We ran HSE06 hybrid DFT on copper cadmium aluminum telluride (CuCdAlTe3) in Cm and found that its ΔEf is -0.5 eV/atom.
When Bi2SnTe4 in R-3m is calculated with r2SCAN+rVV10, the ΔEf is -0.3 eV/atom. Measurements on Bi2SnTe4 (R-3m) find a formation enthalpy of -170.5 kJ/mol (298 K, EMF).
When BaAu2Ge2 in I4/mmm is calculated with r2SCAN meta-GGA, the ΔEf is -0.5 eV/atom.
When magnesium phosphide (MgP2) in Pna21 is calculated with r2SCAN meta-GGA, the ΔEf is -0.5 eV/atom.
We ran r2SCAN+rVV10 on sodium indium aluminum telluride (NaInAl2Te4) in I422 and found that its ΔEf is -0.6 eV/atom.
We ran r2SCAN meta-GGA on thorium iridium silicide (ThIrSi3) in I4mm and found that its ΔEf is -0.9 eV/atom.
When barium lead bromide (BaPb2Br6) in P-31m is calculated with r2SCAN+rVV10, the ΔEf is -1.5 eV/atom.
We ran r2SCAN+rVV10 on titanium nitride (Ti3N) in R-3c and found that its ΔEf is -1.1 eV/atom.
When cesium tantalum nickel telluride (Cs2TaNiTe4) in C2/c is calculated with r2SCAN+rVV10, the ΔEf is -0.8 eV/atom.
When hafnium titanium cadmium nitride (HfTiCdN) in P-3m1 (ISPIN = 1) is calculated with r2SCAN+rVV10, the ΔEf is -1.1 eV/atom.
When Y5Cu2Bi intermetallic in I4/mcm is calculated with r2SCAN meta-GGA, the ΔEf is -0.4 eV/atom.
When MgAgSb in I-4c2 is calculated with r2SCAN meta-GGA, the ΔEf is -0.3 eV/atom.
When titanium tantalum germanide (Ti4TaGe3) in P-31m is calculated with r2SCAN meta-GGA, the ΔEf is -0.7 eV/atom.
We ran r2SCAN meta-GGA on MnPd5 intermetallic in Cmmm and found that its ΔEf is -0.3 eV/atom.
When CuGe8Sn3Te12 in Cm is calculated with r2SCAN+rVV10, the ΔEf is -0.1 eV/atom.
When calcium zinc silicide (CaZnSi) in P-6m2 is calculated with r2SCAN meta-GGA, the ΔEf is -0.5 eV/atom.
When Mo5O72SeY36 in P-1 is calculated with r2SCAN meta-GGA, the ΔEf is -3.5 eV/atom.
We ran r2SCAN meta-GGA on GeN2Sr2 in Cmce and found that its ΔEf is -0.8 eV/atom.
When Co6HeNb4Si2 in Amm2 (ISPIN = 1) is calculated with r2SCAN meta-GGA, the ΔEf is 0.0 eV/atom.
When CALYO (CaYAlO4) in Cmcm is calculated with r2SCAN meta-GGA, the ΔEf is -3.5 eV/atom.
We ran r2SCAN meta-GGA on AsNbO5 in P4/nmm and found that its ΔEf is -2.1 eV/atom.
When DyPd2Ga intermetallic in Pnma is calculated with r2SCAN meta-GGA, the ΔEf is -0.9 eV/atom.
We ran r2SCANh on zinc gallium ruthenium oxide (Zn8Ga15RuO32) in R-3m and found that its ΔEf is -2.0 eV/atom.
When CaZn10Al2 in Fmmm is calculated with r2SCAN meta-GGA, the ΔEf is -0.1 eV/atom.